Computed values

According to DFT-PBEsol, TiMoMgC (P63mc) has an energy of formation of -0.33 eV per atom.
At the SevenNet-0+D3(BJ) (machine-learned potential) level, HfPtO4 (Cmmm, #65) (initial structure: P2/m) shows an energy of formation of -2.01 eV per atom.
At the r2SCAN-L level, MnFe2PdPt2 (P4mm, #99) (remark: not the ground state; doubtful: it includes the strain energy of another functional's geometry) shows an energy of formation of -0.22 eV per atom.
At the r2SCAN+D3(BJ) level, TiMoSn2S8 (P2/m) shows an energy of formation of -0.78 eV per atom.
According to DFT (LDA), Mn5Ge (P-62m) (remark: doubtful: it includes the strain energy of another functional's geometry) has an energy of formation of -0.07 eV per atom.
At the DFT-PBEsol level, ordered In0.75Al0.25P0.5Sb0.5 (C2, #5) shows an energy of formation of -0.12 eV per atom.
According to RPA@r2SCAN, W5Ta (P4/mmm, #123) has an energy of formation of -0.06 eV per atom.
According to DFT-PBEsol, Ca3Bi3As2PS3 (Cm) has an energy of formation of -0.95 eV per atom.